Computed values

According to PBEsol+DMFT at 600 K with a fixed double counting, paramagnetic, tetragonal Rb2CoMnO4 [I-4, No. 82] (double counting: fixed, kelvin: 600) has a DMFT gap in the paramagnetic phase of 0.0 eV, a largest persistent on-site moment along one axis in the paramagnetic DMFT solution of 3.1 μB and a largest DMFT instantaneous local moment m_inst along the spin quantisation axis of 3.38 μB.

According to PBE, CsCr3S5 [C2/m] has a mean atomic volume of 20 Å³ per atom.